r²SCAN gives cubic ordered Mg0.75Hg0.25Se (P-43m) (+0.8% equibiaxial strain in (111)) a strain energy Es of 0.925 meV/atom and an average in-plane stress (σxx + σyy)/2 (tensile > 0) of 0.701 GPa.
LDA predicts that AgHg2InSe4 (I-42m) (-1% biaxial strain in the (001) plane) has a strain energy Es of 0.772 meV/atom and an average in-plane stress (σxx + σyy)/2 (tensile > 0) of -0.411 GPa.
rVV10 gives orthorhombic silicon ditelluride (SiTe2) (Ibam) (+0.75% equibiaxial strain in (001)) a strain energy Es of 0.306 meV/atom and an average in-plane stress (σxx + σyy)/2 (tensile > 0) of 0.204 GPa.
PET-OMat-S+D3(BJ) (machine-learned potential) predicts that hexagonal lithium peroxide (P63/mmc) (-1% equibiaxial strain in (11-20)) has a strain energy Es of 1.021 meV/atom and an average in-plane stress (σxx + σyy)/2 (tensile > 0) of -2.128 GPa.
rVV10 gives monoclinic SrBi2O4 (C2/m) (-0.75% equibiaxial strain in (100)) a strain energy Es of 0.521 meV/atom and an average in-plane stress (σxx + σyy)/2 (tensile > 0) of -0.603 GPa.
WC predicts that trigonal ordered CsLaS0.5Se1.5 (P3m1) ((0001) in-plane biaxial strain of +1.5%, no out-of-plane cell relaxation) has a strain energy Es of 4.090 meV/atom and an average in-plane stress (σxx + σyy)/2 (tensile > 0) of 1.251 GPa.
PET-MAD-S 1.6 (machine-learned potential) gives tetragonal AgCu2I4 (P-42m) (-1.2% equibiaxial strain in (001)) a strain energy Es of 0.672 meV/atom and an average in-plane stress (σxx + σyy)/2 (tensile > 0) of -0.223 GPa.
r2SCAN+D3(BJ)-ATM gives 2H-YCuO2 (P63/mmc) (-0.8% uniaxial strain along [0001]) a strain energy Es of 0.679 meV/atom and a σ_uniaxial (tensile > 0) of -1.780 GPa.